DFT results

* gas-phase unimolecular decomposition of the TiOCl cation to TiO + Cl⁺: ωB97M-V//ωB97X-D3(BJ) (remark: not checked against measurements) ΔE_diss(0 K) 9.52 eV
* amorphous Ga-Zn oxide (Ga:Zn = 2:1), Zn atom (bonded to 4 O at 1.89 to 1.99 Å), defect-free, quenched sample 1: DFT-r2SCAN (remark: such values missed their lab check; a learned potential made the glass) C_Q (e²qQ/h) of ⁶⁷Zn 25.4 MHz, EFG tensor asymmetry 0.56